First-principles data

TiSi2 (space group Fddd), La at the Si position, element-rich limits at μi = μi(pure element) or where a vacancy formation energy reaches zero, other compounds neglected by optB86b-vdW on r²SCAN geometries (remark: not checked against measurements; may not be converged with the cell's size) → dissolution energy of La from bulk La (Ti-rich) 2.11 eV, dissolution energy of La from bulk La (Si-rich) 2.94 eV
Si32P4O74 model of phosphosilicate glass with one phosphorus atom per eight silicon atoms, one HF molecule, lowest-energy interstitial site of one cell, centre 2.35 Å from the nearest pristine host atom, shortest contact with the host H···O 1.47 Å by r²SCAN on r²SCAN+rVV10 geometries (remark: not checked against measurements; the glass is a bond-switching model) → energy of solution from the gas phase (negative if energetically favourable) -0.65 eV
NiAl (space group Pm-3m), interstitial H atom, lowest-energy site, H coordinated by 2 Ni, relative to gas-phase H2 by r2SCAN meta-GGA (remark: not checked against measurements) → solution energy E_sol excluding zero-point energy 0.75 eV, ZPE-corrected solution energy 0.81 eV
TiN (space group Fm-3m), Ag at the N position by PBEsol on r²SCAN geometries (remark: not checked against measurements) → defect formation energy of dissolved Ag, chemical potentials set by bulk Ag and N2 8.61 eV
interstitial Na in porous organosilicate glass (SiCOH) (methyl:Si ratio 2:3), q = +1, midgap Fermi level, mean over the most stable site in each supercell by PBEsol on r²SCAN geometries (remark: not checked against measurements; the glass is a bond-switching model) → E_sol vs. bulk Na -1.17 eV, E_sol vs. isolated Na atom -2.32 eV
RuSi (space group Pm-3m), V_Si–S complex, S with 8 Ru and 5 Si neighbors, including Si vacancy formation, chemical potentials from gaseous S2 for S and the pure element for Si by PBEsol on rescaled r²SCAN geometries (remark: not checked against measurements) → solution energy E_sol excluding zero-point energy 1.49 eV, solution energy including r2SCAN zero-point energy 1.51 eV
amorphous SiOCN with 11 at.% H (Si40O40N18C10H14 model), one CH4 molecule, most stable site in a single supercell, center 2.94 Å from the nearest unperturbed host atom, shortest guest–host distance d(H–H) = 2.45 Å by PBE0-D3(BJ) on r²SCAN+rVV10 geometries (remark: not checked against measurements; the glass is a bond-switching model) → energy of solution from the gas phase (negative if energetically favourable) -0.37 eV
excess Cu atom in non-crystalline Ni60Nb40, optimized from starting points in the largest free-volume pockets, avg. over sites by r2SCAN meta-GGA (remark: not checked against measurements; a learned potential made the glass) → E_sol vs. bulk Cu 0.61 eV
amorphous carbon-doped silicon oxide (SiCOH) with a methyl/Si molar ratio of unity (represented by Si22C22O33H66), one H2O molecule, lowest-energy interstitial site of one cell, centre 2.51 Å from the nearest pristine host atom, shortest contact with the host H···O 2.07 Å by r²SCAN+rVV10 (remark: not checked against measurements; the glass is a bond-switching model) → energy of solution from the gas phase (negative if energetically favourable) -0.58 eV, zero-point energy correction to the solution energy 0.09 eV
an extra W atom in amorphous NbN, relaxed from the largest voids, mean over sites by RPBE on r²SCAN geometries (remark: not checked against measurements; a learned potential made the glass; the glass settled further at some sites) → E_sol vs. bulk W 1.44 eV
CuAl2 (space group I4/mcm), interstitial P, most stable site, P taken from P2 gas by r²SCAN+rVV10 on rescaled r²SCAN geometries (remark: not checked against measurements) → solution energy E_sol excluding zero-point energy -0.02 eV, solution energy including r2SCAN zero-point energy 0.02 eV
an extra K atom in amorphous Si3N4, charge +1, Fermi level at mid-gap, mean over cells' lowest sites by r²SCAN+rVV10 on r²SCAN geometries (remark: not checked against measurements; a learned potential made the glass; the guest binds to a flaw of the glass in some cells; the glass settled further in some cells) → E_sol vs. bulk K -0.92 eV, E_sol vs. isolated K atom -1.84 eV
an extra Na atom in amorphous Al3O3N, charge +1, Fermi level at mid-gap, mean over cells' lowest sites by PBEsol on r²SCAN geometries (remark: not checked against measurements; a learned potential made the glass; the glass settled further in some cells) → E_sol vs. bulk Na -0.90 eV, E_sol vs. isolated Na atom -2.06 eV
SiN:H (amorphous, H content 20 at.%, model Si44N62H26), one HF molecule, lowest-energy interstitial site of one cell, centre 2 Å from the nearest pristine host atom, shortest contact with the host H···N 1.57 Å by r²SCAN on r²SCAN+rVV10 geometries (remark: not checked against measurements; the glass is a bond-switching model; for the intact gas, which may also react with the glass) → energy of solution from the gas phase (negative if energetically favourable) -0.44 eV
amorphous silicon nitride with excess silicon and 13 at.% incorporated H (SiN:H, simulated as Si52N56H16), one H2O molecule, lowest-energy interstitial site of one cell, centre 2.32 Å from the nearest pristine host atom, shortest contact with the host H···N 1.83 Å by r²SCAN on r²SCAN+rVV10 geometries (remark: not checked against measurements; the glass is a bond-switching model; for the intact gas, which may also react with the glass) → energy of solution from the gas phase (negative if energetically favourable) -0.39 eV
RhAl (space group Pm-3m), interstitial H atom, lowest-energy site, H coordinated by 2 Rh, relative to gas-phase H2 by RPBE on rescaled r²SCAN geometries (remark: not checked against measurements) → solution energy E_sol excluding zero-point energy 1.41 eV, solution energy including r2SCAN zero-point energy 1.45 eV
an extra Bi atom in organosilicate glass (SiCOH) with two methyl groups to three Si, charge +2, Fermi level at mid-gap, mean over cells' lowest sites by r²SCAN+rVV10 on r²SCAN geometries (remark: not checked against measurements; the glass is a bond-switching model) → E_sol vs. bulk Bi 4.86 eV, E_sol vs. isolated Bi atom 2.32 eV
Au (space group Fm-3m), O at a vacancy trap site, O coordination: 3 Au, incl. E_f(vacancy), O source: O2 gas by r²SCAN+rVV10 on rescaled r²SCAN geometries (remark: not checked against measurements) → solution energy E_sol excluding zero-point energy 1.26 eV, solution energy including r2SCAN zero-point energy 1.26 eV
Ta (space group Im-3m), C at a vacancy trap site, C coordination: 6 Ta, incl. E_f(vacancy), C source: CH4, H2 released by r²SCAN+rVV10 on rescaled r²SCAN geometries (remark: not checked against measurements) → solution energy E_sol excluding zero-point energy 2.72 eV, solution energy including r2SCAN zero-point energy 2.17 eV
amorphous silicon oxycarbide with 9% C and without H, containing one interstitial Ru atom, q = -1, midgap Fermi level, mean over the most stable site in each supercell by HSE06 on r²SCAN geometries (remark: not checked against measurements; the glass is a bond-switching model) → E_sol vs. isolated Ru atom -1.10 eV
interstitial Co atom in amorphous hydrogenated silicon carbonitride, a-SiCN:H, containing 39 at.% H, q = +3, midgap Fermi level, mean over the most stable site in each supercell by PBEsol on r²SCAN geometries (remark: not checked against measurements; the glass is a bond-switching model; charge or spin leaves the guest in some cells; the glass settled further in some cells; this method may prefer other sites) → E_sol vs. bulk Co 7.44 eV, E_sol vs. isolated Co atom 1.62 eV
interstitial Co in porous organosilicate glass (SiCOH) (methyl:Si ratio 2:3), q = 0, average of the lowest-energy sites of the cells by HSE06 on r²SCAN geometries (remark: not checked against measurements; the glass is a bond-switching model; this method may prefer other sites) → E_sol vs. isolated Co atom -0.56 eV
TiAlN2 (space group I41/amd), interstitial W atom, ordered alloy by RPBE on r²SCAN geometries (remark: not checked against measurements; it pushes an atom of Al off its site) → impurity formation energy of W with μ_W = E_bulk(W) 9.83 eV
an extra Ir atom in organosilicate glass (SiCOH) with two methyl groups to three Si, charge -1, Fermi level at mid-gap, mean over cells' lowest sites by r²SCAN+rVV10 on r²SCAN geometries (remark: not checked against measurements; the glass is a bond-switching model) → E_sol vs. bulk Ir 4.83 eV, E_sol vs. isolated Ir atom -2.74 eV